Calculated properties

When O-site vacancy in a low-density amorphous InGaZnO4 model (4.75 g/cm³) (site-averaged, N = 4, O-site neighbors: 3 In) is calculated with HSE06 (remark: a learned potential made the glass; not checked against measurements; the RPA puts such levels lower in energy), the E_c − E(+2/0), both charge states taken after any downhill hop is 0.31 eV.